| Compound | Symmetry | Method | Density of states within about 0.4 eV of the Fermi energy [states/eV per atom] |
|---|---|---|---|
| AlBNSb | P3m1 | r2SCAN+rVV10 | 0.148 |